Simulation summary

At the DFT (PBEsol) level, Ru self-diffusion along the coincidence interface of Ru(0001) with N-terminated wurtzite AlN(000-1) (surface cell ratio 4:3, misorientation 30°, ε1 = 0.5% and ε2 = 0.5% in AlN) (remark: the same calculation in r2SCAN missed its lab check; an idealized interface) shows a V_Ru migration barrier along [2-1-10] of 1.99 eV, a V_Ru migration barrier along [01-10] of 1.99 eV, an Em of the Ru self-interstitial along [2-1-10] of 0.67 eV and an Em of the Ru self-interstitial along [01-10] of 0.67 eV.